Simulation summary

1. monoclinic ThN₂H₂ (P2₁/m, No. 11): DFT-HSE06 calculated bandgap energy 3.52 eV
2. cubic NdNi₄In (F-43m, No. 216), (100)-oriented surface: RPBE (remark: on (100), with the saddle 0.02 eV below the gas) dissociative adsorption barrier of gas-phase CO (RPBE) 0.00 eV
3. Li2BaGe (Pmmn), (011) surface: DFT-PBE surface energy 0.45 J m⁻²
4. HF with O=C(O)C(F)(F)Cl, 240 °C, 15000 Pa: B3LYP-D3(BJ) saddle energies with OrbMol vibrations in Eyring rates (remark: the pressure is the additive's, beside 1,000 Pa of HF) additive-assisted fraction of nitride ER 0.98, log₁₀ of the selectivity S for nitride 4.69
5. Cs3ZnCl5 (I4/mcm): TASK calculated energy difference ΔE_g between the smallest direct and fundamental band gaps in TASK 0.00 eV
6. orthorhombic CsYMgSe₃ (Cmcm, No. 63): DFT-r2SCAN formation energy per atom -1.84 eV per atom
7. orthorhombic TaSBr (Imm2, No. 44), (001)-oriented surface: the study of adsorption in HSE06 (starting from r2SCAN's structures) energy of adsorption of CO from the Heyd–Scuseria–Ernzerhof (HSE06) functional -1.08 eV
8. rhombohedral Cs₃Br₂ (R-3m, No. 166): vdW-DF3-opt2 formation energy per atom -1.44 eV per atom
9. CaTi(BO3)2 (R-3): DFT-r2SCAN ρ_calc 3.27 g cm⁻³, ΔE vs. competing phases 7 meV/atom, cohesive energy 6.66 eV per atom
10. rhombohedral GaSnO₃Cl (R-3, No. 148): DFT-HSE06 calculated min. direct gap 3.57 eV
11. CFBr₂(CH₃): r2SCAN-D4 E_latt 47.1 kJ/mol, volume occupied by one mole 76.9 cm³/mol
12. trigonal LiCuTiF₆ (P312, No. 149): DFT-r2SCAN average volume per atom 10.9 Å³/atom